Computed values

With ωB97X-D3(BJ), we obtain for gaseous SiH(NSi2H6) (name: (disilylamido)hydridosilicon) a silicon–hydrogen distance (centre to ligand) of 1.537 Å, a silicon–nitrogen distance (centre to ligand) of 1.725 Å and a H-Si-N angle (at the central atom) of 95 degrees.
With ωB97X-D3(BJ), we obtain for the gas-phase protolysis SiH3N(CH3)2 + HCOOH → SiH2(N(CH3)2)(OCHO) + H2 an internuclear separation of the reacting Si–H bond in the first reactant of 1.49 Å, a Si-H Mayer BO (reacting bond, reactant 1) of 0.95, a Hirshfeld charge q_Si in reactant 1 of 0.34 e, a length of the reacting H–O bond in the second reactant of 0.97 Å and a H-O Mayer BO (reacting bond, reactant 2) of 0.95.